Computed values

GaInTe<sub>3</sub> [R32]; DFT (PBE) (remark: doubtful: it includes the strain energy of another functional's geometry); formation energy per atom: -0.16 eV/atom
HfZrPb<sub>2</sub>O<sub>6</sub> [P4/mmm]; WC (remark: doubtful: it includes the strain energy of another functional's geometry); formation energy per atom: -2.69 eV/atom